DFT results

Within DFT-PBEsol, ordered Ge$_{0.25}$Si$_{0.75}$O$_2$ [P312] (P312 order with 50% unlike pairs) is found to have a volume of 16 Å³ per atom. Within DFT-PBEsol, NaInO2 [R-3m] (+2.4% biaxial strain in the (0001) plane, other dimensions held) is found to have an energy relative to the unstrained cell of 11.94 meV/atom and a mean in-plane stress, positive in tension of 6.419 GPa.